compound, system, functional, remark, result
interstitial O near the interface of amorphous Al2O3 on amorphous In3GaZn2O8, "5.6 Å into the amorphous Al2O3 from interface 1, bonded to 1 Al + 1 O at charge 0, bonded to 3 Al at charge -2, Fermi level at the VBM of amorphous In3GaZn2O8, against O2 molecules", HSE06, one site in one model; the defect moves or rebonds away from this site; its depth differs with its charge; not checked against measurements, formation energy (q = -1) 3.24 eV
HCOO adsorbed on Mo(110) precovered with 2.3 acac per nm², "1.75 nm² cell, acac: acetylacetonate", RPBE//rev-vdW-DF2, the same calculation in rev-vdW-DF2 missed its lab check on clean surfaces; the layer has a lower arrangement that the search missed, "ΔE_form with H2O, CH4 and H2 gases as the energy reference 1.71 eV"
SiH2Cl adsorbed on Si-terminated tetragonal WSi2(112) precovered with 14.5 F per nm², 1.24 nm² cell, optB88-vdW//rev-vdW-DF2, the same calculation in rev-vdW-DF2 missed its lab check on clean surfaces; the surface itself rearranges; the layer rearranges into a lower form than its reference; the layer has a lower arrangement that the search missed; may include a further rebuilding of the surface, "ΔE_form with SiH4, HCl and H2 gases as the energy reference -0.71 eV; E_ads − E_ads(clean surface), positive if weaker 1.05 eV"
H adatom on Ir(211) precovered with 7.3 CO per nm², 1.09 nm² of surface per periodic cell, optB88-vdW//rev-vdW-DF2, the same calculation in rev-vdW-DF2 missed its lab check on clean surfaces; the layer rearranges into a lower form than its reference, "ΔE_form, H2(g) reference -0.44 eV; E_ads − E_ads(clean surface), positive if weaker 0.28 eV"
atomic H adsorbed on Si-terminated NbSi2(10-12) precovered with 11.7 O per nm², 1.53 nm² cell, RPBE//rev-vdW-DF2, the same calculation in rev-vdW-DF2 missed its lab check on clean surfaces; the surface itself rearranges; the layer has a lower arrangement that the search missed; may include a further rebuilding of the surface, "ΔE_form, H2(g) reference -0.04 eV; E_ads − E_ads(clean surface), positive if weaker 0.28 eV"
O vacancy near the amorphous La2O3/amorphous HfO2 interface, "3-coordinated site (all Hf) in a-HfO2, 5.2 Å away from interface 2, E_F at the top of the a-La2O3 valence band, μ set by molecular O2", HISS, one site in one model; includes a wider rearrangement of the stack; not checked against measurements, formation energy (q = +1) 2.72 eV
substitutional Hf on the Si site near the Si(001) surface covered with HfO2, "0.4 Å into the amorphous HfO2 from interface 2, the lower (001) face of Si against HfO2, at a site bonded to 2 O + 2 Si, Fermi level at the VBM of Si, against hcp Hf and Si", HISS, one site in one model; includes a wider rearrangement of the stack; a hybrid's energy for a metal is a doubtful reference; not checked against measurements, formation energy (q = +1) -0.89 eV; formation energy (q = 0) -0.24 eV; formation energy (q = -1) 1.65 eV
H interstitial in amorphous In-Ge-O (In:Ge = 5:1), "averaged over sites, Fermi level at E_C, chemical potential from ½H2", HSE06 (relaxed in HSE06), "a learned potential made the glass; not checked against measurements; some of its traps are shallow in r2SCAN, and may ionise in a larger cell", "defect formation energy, q = -1 0.71 eV"